First-principles data

Pt2CuAl (space group P4/mmm), (101) surface by DFT (r2SCAN) -> work function 4.68 eV
PdCuZn3 (space group Pnma), (210) surface by DFT (r2SCAN) -> work function 4.74 eV
Mn3Pd5 (110) surface (space group No. 65) by DFT (r2SCAN) -> work function 4.18 eV
RhAu (space group P4/mmm), (101) surface by r2SCAN+rVV10 -> work function 5.39 eV
La3Pd3Al (170) surface (space group No. 63) by DFT (r2SCAN) -> work function 2.95 eV
Y3Cu9Al2 (123) surface (space group No. 71) by DFT (r2SCAN) -> work function 3.79 eV
DyTaN2 (011) surface (space group No. 62) by DFT (r2SCAN) -> work function 2.45 eV
Zr2TaC2 (space group C2/c), (10-1) surface by DFT (r2SCAN) -> work function 3.51 eV